Computed values

We ran binary-encounter-Bethe (BEB) theory on Hartree-Fock orbitals with an ωB97M-V threshold on gaseous AlCl3(NMe3) (name: trichloro(trimethylamine)aluminium) (remark: not checked against measurements) and found that its total electron-impact ionization cross section at 12 eV is 0.164 Å², its total electron-impact ionization cross section at 15 eV is 2.17 Å², its total electron-impact ionization cross section at 20 eV is 6.97 Å², its total electron-impact ionization cross section at 30 eV is 14.0 Å², its total electron-impact ionization cross section at 50 eV is 20.0 Å² and its total electron-impact ionization cross section at 70 eV is 21.2 Å².

When gaseous GeF4(NHMe2) (name: (dimethylamine)tetrafluorogermanium) is calculated with binary-encounter-Bethe (BEB) theory on Hartree-Fock orbitals with an ωB97M-V threshold (remark: not checked against measurements), the total electron-impact ionization cross section at 12 eV is 0.00798 Å², the total electron-impact ionization cross section at 15 eV is 0.215 Å², the total electron-impact ionization cross section at 20 eV is 1.74 Å², the total electron-impact ionization cross section at 30 eV is 5.94 Å², the total electron-impact ionization cross section at 50 eV is 10.5 Å² and the total electron-impact ionization cross section at 70 eV is 12.2 Å².

When gaseous HfCl(OMe)3 (name: chlorotrimethoxohafnium) is calculated with binary-encounter-Bethe (BEB) theory on Hartree-Fock orbitals with an ωB97M-V threshold (remark: not checked against measurements; Hartree-Fock's electronic state may differ from DFT's), the total electron-impact ionization cross section at 12 eV is 0.444 Å², the total electron-impact ionization cross section at 15 eV is 2.26 Å², the total electron-impact ionization cross section at 20 eV is 6.12 Å², the total electron-impact ionization cross section at 30 eV is 12.3 Å², the total electron-impact ionization cross section at 50 eV is 17.9 Å² and the total electron-impact ionization cross section at 70 eV is 19.5 Å².

We ran binary-encounter-Bethe (BEB) theory on Hartree-Fock orbitals with an ωB97M-V threshold on gaseous LaCl3(NHMe2) (name: trichloro(dimethylamine)lanthanum) (remark: not checked against measurements; Hartree-Fock's electronic state may differ from DFT's) and found that its total electron-impact ionization cross section at 12 eV is 0.558 Å², its total electron-impact ionization cross section at 15 eV is 3.52 Å², its total electron-impact ionization cross section at 20 eV is 8.50 Å², its total electron-impact ionization cross section at 30 eV is 15.2 Å², its total electron-impact ionization cross section at 50 eV is 20.9 Å² and its total electron-impact ionization cross section at 70 eV is 22.0 Å².

When gaseous ZnCl2(NH3) (name: amminedichlorozinc) is calculated with binary-encounter-Bethe (BEB) theory on Hartree-Fock orbitals with an ωB97M-V threshold (remark: not checked against measurements), the total electron-impact ionization cross section at 12 eV is 0.492 Å², the total electron-impact ionization cross section at 15 eV is 2.24 Å², the total electron-impact ionization cross section at 20 eV is 4.91 Å², the total electron-impact ionization cross section at 30 eV is 8.57 Å², the total electron-impact ionization cross section at 50 eV is 11.6 Å² and the total electron-impact ionization cross section at 70 eV is 12.3 Å².

We ran binary-encounter-Bethe (BEB) theory on Hartree-Fock orbitals with an ωB97M-V threshold on gaseous InF (name: indium monofluoride) (remark: not checked against measurements) and found that its total electron-impact ionization cross section at 12 eV is 0.298 Å², its total electron-impact ionization cross section at 15 eV is 0.748 Å², its total electron-impact ionization cross section at 20 eV is 1.68 Å², its total electron-impact ionization cross section at 30 eV is 2.93 Å², its total electron-impact ionization cross section at 50 eV is 4.29 Å² and its total electron-impact ionization cross section at 70 eV is 4.76 Å².

When gaseous HfBr4 (name: hafnium tetrabromide) is calculated with binary-encounter-Bethe (BEB) theory on Hartree-Fock orbitals with an ωB97M-V threshold (remark: not checked against measurements; Hartree-Fock's electronic state may differ from DFT's), the total electron-impact ionization cross section at 12 eV is 0.483 Å², the total electron-impact ionization cross section at 15 eV is 3.32 Å², the total electron-impact ionization cross section at 20 eV is 8.53 Å², the total electron-impact ionization cross section at 30 eV is 14.4 Å², the total electron-impact ionization cross section at 50 eV is 18.3 Å² and the total electron-impact ionization cross section at 70 eV is 18.7 Å².

We ran binary-encounter-Bethe (BEB) theory on Hartree-Fock orbitals with an ωB97M-V threshold on gaseous TiCl3(OH) (name: trichloro(hydroxo)titanium) (remark: not checked against measurements; Hartree-Fock's electronic state may differ from DFT's) and found that its total electron-impact ionization cross section at 12 eV is 0.0487 Å², its total electron-impact ionization cross section at 15 eV is 1.03 Å², its total electron-impact ionization cross section at 20 eV is 4.29 Å², its total electron-impact ionization cross section at 30 eV is 8.70 Å², its total electron-impact ionization cross section at 50 eV is 12.4 Å² and its total electron-impact ionization cross section at 70 eV is 13.3 Å².

When gaseous RuO2F2 (name: difluorodioxoruthenium) is calculated with binary-encounter-Bethe (BEB) theory on Hartree-Fock orbitals with an ωB97M-V threshold (remark: not checked against measurements; its ionization threshold is unsure; Hartree-Fock's electronic state may differ from DFT's), the total electron-impact ionization cross section at 12 eV is 0.0255 Å², the total electron-impact ionization cross section at 15 eV is 0.182 Å², the total electron-impact ionization cross section at 20 eV is 0.965 Å², the total electron-impact ionization cross section at 30 eV is 3.38 Å², the total electron-impact ionization cross section at 50 eV is 6.06 Å² and the total electron-impact ionization cross section at 70 eV is 7.20 Å².

We ran binary-encounter-Bethe (BEB) theory on Hartree-Fock orbitals with an ωB97M-V threshold on gaseous SnF4(py) (name: tetrafluoro(pyridine)tin) (remark: not checked against measurements) and found that its total electron-impact ionization cross section at 12 eV is 0.119 Å², its total electron-impact ionization cross section at 15 eV is 0.725 Å², its total electron-impact ionization cross section at 20 eV is 2.99 Å², its total electron-impact ionization cross section at 30 eV is 8.31 Å², its total electron-impact ionization cross section at 50 eV is 13.9 Å² and its total electron-impact ionization cross section at 70 eV is 15.9 Å².

When gaseous GeEt2Cl2 (name: dichlorodiethylgermane) is calculated with binary-encounter-Bethe (BEB) theory on Hartree-Fock orbitals with an ωB97M-V threshold (remark: not checked against measurements), the total electron-impact ionization cross section at 12 eV is 0.256 Å², the total electron-impact ionization cross section at 15 eV is 2.05 Å², the total electron-impact ionization cross section at 20 eV is 6.68 Å², the total electron-impact ionization cross section at 30 eV is 13.3 Å², the total electron-impact ionization cross section at 50 eV is 18.8 Å² and the total electron-impact ionization cross section at 70 eV is 19.9 Å².

We ran binary-encounter-Bethe (BEB) theory on Hartree-Fock orbitals with an ωB97M-V threshold on gaseous C2H4 (name: ethylene) (remark: not checked against measurements) and found that its total electron-impact ionization cross section at 12 eV is 0.195 Å², its total electron-impact ionization cross section at 15 eV is 0.661 Å², its total electron-impact ionization cross section at 20 eV is 1.71 Å², its total electron-impact ionization cross section at 30 eV is 3.40 Å², its total electron-impact ionization cross section at 50 eV is 4.83 Å² and its total electron-impact ionization cross section at 70 eV is 5.13 Å².

When gaseous Si(vinyl)Cl3 (name: trichloro(vinyl)silane) is calculated with binary-encounter-Bethe (BEB) theory on Hartree-Fock orbitals with an ωB97M-V threshold (remark: not checked against measurements), the total electron-impact ionization cross section at 12 eV is 0.151 Å², the total electron-impact ionization cross section at 15 eV is 1.52 Å², the total electron-impact ionization cross section at 20 eV is 5.21 Å², the total electron-impact ionization cross section at 30 eV is 10.5 Å², the total electron-impact ionization cross section at 50 eV is 14.9 Å² and the total electron-impact ionization cross section at 70 eV is 15.8 Å².

We ran binary-encounter-Bethe (BEB) theory on Hartree-Fock orbitals with an ωB97M-V threshold on gaseous SiF4(py) (name: tetrafluoro(pyridine)silicon) (remark: not checked against measurements) and found that its total electron-impact ionization cross section at 12 eV is 0.191 Å², its total electron-impact ionization cross section at 15 eV is 0.881 Å², its total electron-impact ionization cross section at 20 eV is 2.96 Å², its total electron-impact ionization cross section at 30 eV is 8.08 Å², its total electron-impact ionization cross section at 50 eV is 13.5 Å² and its total electron-impact ionization cross section at 70 eV is 15.5 Å².

When gaseous AsO2 (name: arsenic dioxide) is calculated with binary-encounter-Bethe (BEB) theory on Hartree-Fock orbitals with an ωB97M-V threshold (remark: not checked against measurements; its ionization threshold is unsure), the total electron-impact ionization cross section at 12 eV is 0.0243 Å², the total electron-impact ionization cross section at 15 eV is 0.376 Å², the total electron-impact ionization cross section at 20 eV is 1.38 Å², the total electron-impact ionization cross section at 30 eV is 3.14 Å², the total electron-impact ionization cross section at 50 eV is 4.78 Å² and the total electron-impact ionization cross section at 70 eV is 5.33 Å².

We ran binary-encounter-Bethe (BEB) theory on Hartree-Fock orbitals with an ωB97M-V threshold on gaseous AlH2(CF3) (name: dihydrido(trifluoromethyl)aluminium) (remark: not checked against measurements) and found that its total electron-impact ionization cross section at 12 eV is 0.136 Å², its total electron-impact ionization cross section at 15 eV is 0.801 Å², its total electron-impact ionization cross section at 20 eV is 2.05 Å², its total electron-impact ionization cross section at 30 eV is 4.51 Å², its total electron-impact ionization cross section at 50 eV is 6.85 Å² and its total electron-impact ionization cross section at 70 eV is 7.65 Å².

We ran binary-encounter-Bethe (BEB) theory on Hartree-Fock orbitals with an ωB97M-V threshold on gaseous W(vinyl)Cl5 (name: pentachloro(vinyl)tungsten) (remark: not checked against measurements; Hartree-Fock's electronic state may differ from DFT's) and found that its total electron-impact ionization cross section at 12 eV is 0.322 Å², its total electron-impact ionization cross section at 15 eV is 2.47 Å², its total electron-impact ionization cross section at 20 eV is 7.93 Å², its total electron-impact ionization cross section at 30 eV is 15.6 Å², its total electron-impact ionization cross section at 50 eV is 22.0 Å² and its total electron-impact ionization cross section at 70 eV is 23.3 Å².

When gaseous MoHF4 (name: tetrafluorohydridomolybdenum) is calculated with binary-encounter-Bethe (BEB) theory on Hartree-Fock orbitals with an ωB97M-V threshold (remark: not checked against measurements; Hartree-Fock's electronic state may differ from DFT's), the total electron-impact ionization cross section at 12 eV is 0.0502 Å², the total electron-impact ionization cross section at 15 eV is 0.146 Å², the total electron-impact ionization cross section at 20 eV is 0.757 Å², the total electron-impact ionization cross section at 30 eV is 3.10 Å², the total electron-impact ionization cross section at 50 eV is 5.70 Å² and the total electron-impact ionization cross section at 70 eV is 6.88 Å².

When gaseous Se(CF3) (name: (trifluoromethyl)selenium) is calculated with binary-encounter-Bethe (BEB) theory on Hartree-Fock orbitals with an ωB97M-V threshold (remark: not checked against measurements), the total electron-impact ionization cross section at 12 eV is 0.246 Å², the total electron-impact ionization cross section at 15 eV is 0.874 Å², the total electron-impact ionization cross section at 20 eV is 1.96 Å², the total electron-impact ionization cross section at 30 eV is 4.17 Å², the total electron-impact ionization cross section at 50 eV is 6.46 Å² and the total electron-impact ionization cross section at 70 eV is 7.27 Å².

When gaseous NbCl5 (name: niobium pentachloride) is calculated with binary-encounter-Bethe (BEB) theory on Hartree-Fock orbitals with an ωB97M-V threshold (remark: not checked against measurements; Hartree-Fock's electronic state may differ from DFT's), the total electron-impact ionization cross section at 12 eV is 0.150 Å², the total electron-impact ionization cross section at 15 eV is 1.61 Å², the total electron-impact ionization cross section at 20 eV is 6.17 Å², the total electron-impact ionization cross section at 30 eV is 12.3 Å², the total electron-impact ionization cross section at 50 eV is 17.3 Å² and the total electron-impact ionization cross section at 70 eV is 18.3 Å².

We ran binary-encounter-Bethe (BEB) theory on Hartree-Fock orbitals with an ωB97M-V threshold on gaseous SnF4(AsH3) (name: (arsine)tetrafluorotin) (remark: not checked against measurements) and found that its total electron-impact ionization cross section at 12 eV is 0.0255 Å², its total electron-impact ionization cross section at 15 eV is 0.315 Å², its total electron-impact ionization cross section at 20 eV is 1.82 Å², its total electron-impact ionization cross section at 30 eV is 5.34 Å², its total electron-impact ionization cross section at 50 eV is 8.81 Å² and its total electron-impact ionization cross section at 70 eV is 10.1 Å².

When gaseous SnH(OMe)3 (name: hydridotrimethoxotin) is calculated with binary-encounter-Bethe (BEB) theory on Hartree-Fock orbitals with an ωB97M-V threshold (remark: not checked against measurements), the total electron-impact ionization cross section at 12 eV is 0.201 Å², the total electron-impact ionization cross section at 15 eV is 1.36 Å², the total electron-impact ionization cross section at 20 eV is 4.43 Å², the total electron-impact ionization cross section at 30 eV is 9.75 Å², the total electron-impact ionization cross section at 50 eV is 14.6 Å² and the total electron-impact ionization cross section at 70 eV is 16.0 Å².

When gaseous SiH(OMe)3 (name: trimethoxysilane) is calculated with binary-encounter-Bethe (BEB) theory on Hartree-Fock orbitals with an ωB97M-V threshold (remark: not checked against measurements), the total electron-impact ionization cross section at 12 eV is 0.251 Å², the total electron-impact ionization cross section at 15 eV is 1.27 Å², the total electron-impact ionization cross section at 20 eV is 4.07 Å², the total electron-impact ionization cross section at 30 eV is 9.16 Å², the total electron-impact ionization cross section at 50 eV is 13.9 Å² and the total electron-impact ionization cross section at 70 eV is 15.3 Å².

We ran binary-encounter-Bethe (BEB) theory on Hartree-Fock orbitals with an ωB97M-V threshold on gaseous Si(vinyl)F3 (name: trifluoro(vinyl)silane) (remark: not checked against measurements) and found that its total electron-impact ionization cross section at 12 eV is 0.0755 Å², its total electron-impact ionization cross section at 15 eV is 0.481 Å², its total electron-impact ionization cross section at 20 eV is 1.55 Å², its total electron-impact ionization cross section at 30 eV is 4.43 Å², its total electron-impact ionization cross section at 50 eV is 7.46 Å² and its total electron-impact ionization cross section at 70 eV is 8.58 Å².